crystal, symmetry, case, functional, result
SrCuPtGe2, I-4m2, "(100) surface, 6.4 Å film", HSE, calculated band gap 0.00 eV
PtAgF6, P-31c, "neutral Ag vacancy, 48-atom cell", HSE, density of states within about 0.4 eV of the Fermi level 0.451 states/eV per atom
Zn4La(100) slab, "Cmcm, No. 63", 6.2 Å thick, MACE-MPA-0 (machine-learned potential), surface energy 1.02 J/m²
CuNa2As, "Cmcm, No. 63", "neutral V(Na) center, 32 atoms per supercell, pure elements as reference", PET-OMat-S (machine-learned potential), defect formation energy 1.09 eV
Ta3WCo6, P1, -, GGA-PBEsol, energy of formation -0.17 eV per atom
LaFe2Si, R-3m, -, GGA-PBEsol, energy of formation -0.38 eV per atom
AlAgMg2Se4(100) slab, "I-42m, No. 121", 5.9 Å thick, HSEsol, calculated smallest direct gap 2.267 eV
RbBrF, "Fmmm, No. 69", -, HSEsol, calculated band gap 3.59 eV